Formula; Space group; Functional; Result
CH4O2Se; P-1; revPBE+D3; net moment 0.0 μB/atom
Sr2MgMn2Sb2O2; I4/mmm, No. 139; r2SCAN; "density 5.42 g/cm³; energy above competing phases 25 meV/atom; cohesive energy 4.18 eV/atom"
BaRh3O6; C2/m, No. 12; r²SCAN+rVV10; energy of formation -1.4 eV/atom
ZrNb2Te6; P-31m, No. 162; r²SCAN+D4; energy of formation -0.7 eV/atom
yttrium sesquitelluride; P-4m2, No. 115; r2SCAN; net moment 0.0 μB/atom
PbSb(BF4)F6; P1, No. 1; r²SCAN+rVV10; calculated least direct gap 6.01 eV
B2 ScRh; Pm-3m; r2SCAN; "density 7.42 g/cm³; energy above competing phases -317 meV/atom; states at Fermi level 0.271 per eV per atom"
KTlI2; Cmm2, No. 35; r2SCAN; "density 3.92 g/cm³; cohesive energy 2.55 eV/atom"